Calculated properties

Task: estimate the HSE06 result for a neutral Ti vacancy in TiRu4Al3 (I4/mmm) (32-atom cell).
Answer: density of states within about 0.4 eV of the Fermi level 0.650 states/eV per atom